Computed values

Task: estimate the HISS result for a-La$_{2}$O$_{3}$/a-SiO$_{2}$ interface with a nearby oxygen vacancy (site with 2 La and 1 Si neighbors in amorphous SiO$_{2}$, 0.3 Å away from interface 1) (remark: one site in one model; not converged with the cell's size; the same calculation in HSE06 missed its lab check).
Answer: (+2/0) charge transition level above the VBM of amorphous La$_{2}$O$_{3}$ 2.94 eV